Simulation summary

Zr$_5$HfN$_6$ [C2/m] by PET-OMAD-S (machine-learned potential) (remark: without LO-TO splitting) → maximum zone-center phonon frequency (no LO-TO splitting) 538 cm-1